## tetragonal Au6CuIn2 (001) (space group P42/mnm), 8.0 Å film
hybrid DFT (HSE06) results
work function Φ: 4.43 eV

## wurtzite InBi (11-20), 7.1 Å film
DFT (r2SCAN) results
EA: 3.99 eV

## AlGaSiO5 (space group Cmc21)
DFT (r2SCAN) results
formation energy per atom: -2.70 eV atom⁻¹

## YNiZn11 (space group P-1), neutral Ni-on-Zn antisite (next to 10 Zn), 26-atom cell
r2SCAN+rVV10 results
electronic density of states near the Fermi level (within about 0.4 eV): 0.390 states/eV per atom

## orthorhombic Ca3CrN3 (001) (space group Cmcm), 12.5 Å film
hybrid DFT (HSE06) results
ionization potential (IP): 3.45 eV

## monoclinic Ba4CoNi3Ga8 (space group Cm)
HISS results
electronic density of states near the Fermi level (within about 0.4 eV): 0.472 states/eV per atom

## BaO3 (space group Aea2), (010) surface, 7.1 Å film
r2SCAN+D3(BJ) results
EA: 1.38 eV

## trigonal Nb2Ru (10-10) (space group P-3m1), 11.7 Å film
AM05 results
electronic density of states near the Fermi level (within about 0.2 eV): 0.883 states/eV per atom